In2O3 (Cmc21) was studied in DD-PBE0, where its theoretical band-gap energy equals 3.78 eV. As measured, In2O3 (Ia-3) has a band gap of 2.8 eV (indirect).

Within DFT-HSE06, Cu2Al3 (P-3m1) is found to have a theoretical band-gap energy of 0.00 eV.

Within HISS+SOC, Ca2RuCoSn4 (Amm2) (+1% biaxial strain in the (001) plane) is found to have a theoretical band-gap energy of 0.00 eV.

Within DFT-HSE06, Ir$_3$Mo (P6$_3$/mmc, hexagonal) (uniaxially strained by +3% along [1$\bar{1}$00], zero transverse strain) is found to have a theoretical band-gap energy of 0.00 eV.